Simulation summary

[DFT-r2SCAN] Ca2ReH6 (Fm-3m): magnetization = 0.00 T, unsigned degree of spin polarisation at E_F = 0.0 %, energy advantage of parallel spin alignment over the best alternative arrangement = -7 meV per magnetic atom
[DFT-r2SCAN] monoclinic LiCo2O4 (No. 10) (remark: the magnetic order is undecided): magnetization = 0.00 T, unsigned degree of spin polarisation at E_F = 0.0 %, energy advantage of parallel spin alignment over the best alternative arrangement = -1.4 meV per magnetic atom
[DFT-r2SCAN] B35 CoSn (remark: the magnetic order is undecided): magnetization = 0.00 T